Formula & System & Theory & Remark & lg(k/s⁻¹), adsorbed state → TS, at 300 °C & lg(k/s⁻¹), adsorbed state → TS, at 400 °C \\
\hline
SiO$_2$(101) surface (α-cristobalite) bearing 4.9 OH/nm² as single silanols & reaction O-H* + VOCl3 → O-VCl3(OH)* (addition across a double bond), 1.63 nm² cell & transition-state theory on HSE06-D3(BJ)//r2SCAN+rVV10 & not checked against measurements; a lower path may exist & 3.0 & 4.3 \\